{"compound": "HfTiGe", "space_group": "I4/mmm", "method": "SevenNet-l3i5 (machine-learned potential)", "bulk modulus K [GPa]": 122}